{"compound": "FeSi2", "space_group": "P4/mmm", "system": "Be dopant on a Fe site (Be_Fe), 1 in 8", "method": "r²SCAN", "substitution energy [eV]": 1.9}
{"compound": "RbNaMgO2", "space_group": "C2/c", "system": "(001) surface, 4.6 Å film", "method": "HLE16", "calculated band gap Eg [eV]": 2.3}
{"compound": "HfTiAsP", "space_group": "P-6m2", "system": "Zr dopant on a Hf site (Zr_Hf), 1 in 8", "method": "r²SCAN", "density of states N(E) averaged over approximately EF ± 0.4 eV [states/eV per atom]": 0.340}
{"compound": "(10-10) Au2Ag7 surface", "space_group": "P-62m", "system": "20.6 Å film", "method": "r²SCAN", "surface energy σ [J m-2]": 0.9}